{"compound": "Mg4Te3S", "space_group": "Cm", "method": "r2SCAN", "hole conductivity effective mass (directional harmonic mean) [m_0]": 0.560}